Within PBEsol on r2SCAN geometries, Ga migration by the vacancy mechanism in HfN (Fm-3m) (on N's site, paired with a vacancy of N) (remark: not checked against measurements) is found to have a solute–vacancy binding enthalpy at 0 K (positive when the pair is bound) of 0.24 eV.